Calculated properties

trigonal MgAs2O6 (0001) in P-31m; r2SCAN meta-GGA; specific surface energy: 1.07 J/m2
VBe4 in I4/mmm, (101) surface; r2SCAN meta-GGA; specific surface energy: 2.47 J/m2